pristine surface of amorphous InGaZnO4, surface Ga atom (bonded to 4 O, and to S of the adsorbate; 1.7 Å below the adsorbate-free surface's top heavy atom) beside intact adsorbed H2S, coverage 0.86 per nm² | r2SCAN ΔSCF on r2SCAN+rVV10 geometries (remark: its lab check passed, but had no case like this; one small patch, and a learned potential made the glass; its calibration, in a metal, may not carry over; at best metastable, as a reacted form is lower) | Ga 2p3/2 XPS binding energy referred to the vacuum level of the surface before adsorption and calibrated to a single measured peak: 1122.86 eV
α-quartz SiO2 (P3_221), defect pair of O-site N and Si-site Zr (NO–ZrSi), charge +1, C1 symmetry, atom: the defect's N, with 1 O, 1 Si and 1 Zr as neighbours | r2SCAN (remark: the structure may be metastable in r2SCAN) | maximum eigenvalue of the atom's 3×3 on-site Hessian block (all other atoms frozen): 39.3 eV/Å² | on-site force constant along the intermediate principal axis (all other atoms fixed): 24.2 eV/Å² | on-site force constant along the softest direction (all other atoms fixed): 8.33 eV/Å²
amorphous HfO2 with 6.7 OH per nm², reaction O-H* + HfCl4 → O-HfCl3* + HCl at a full inhibitor layer of butylamine (bound by BuNH2 + OH* → C4H10N* + H2O; 4.2 per nm²), less one molecule per cell,, 1.19 nm² cell | optB88-vdW//r2SCAN+rVV10 (remark: not checked against measurements; one patch of a glass that a learned potential made; the separated products may be too high) | net reaction energy with reactants and products at infinite separation: -0.99 eV
bare Ru(0001), reaction C5HF6O2* + H2 → Hhfac + H* at a full inhibitor layer of hexafluoroacetylacetone (enol) (bound by Hhfac → C5HO2F6* + ½ H2; 2.5 per nm²), 1.57 nm² cell | optB88-vdW//r2SCAN+rVV10 (remark: r2SCAN+rVV10 missed its lab check on layers' densities and losses; the adsorbed molecule has a nearly broken bond) | activation barrier from the adsorbed state: 0.48 eV
Si(111), with one H on each top Si atom, etch step (*Si)SiHCl2 + H2O(g) → *SiH + SiHCl2(OH)(g) (H2O breaking the last Si-Si back bond), 1.15 nm² cell | HSE06-D3(BJ)//r2SCAN+rVV10 with a CCSD(T) cluster correction (remark: r2SCAN+rVV10 missed its lab check on barriers) | activation energy from the adsorbed state: 1.70 eV | relative TS energy (separated reactants = 0): 1.53 eV | transition-state energy relative to the adsorbed products: 2.43 eV | overall reaction barrier, taken as the greatest climb from any state to a later one on the energy profile including desorption: 1.70 eV
MoO2Cl2 adsorbed on Mo(111) | RPBE//rev-vdW-DF2 (remark: the same calculation in rev-vdW-DF2 missed its lab check on binding energies; some starts fell apart, so it may be short-lived) | G_ads (harmonic), 10 Pa, 200 °C: -2.79 eV | G_ads (harmonic), 10 Pa, 300 °C: -2.50 eV | G_ads (harmonic), 10 Pa, 400 °C: -2.21 eV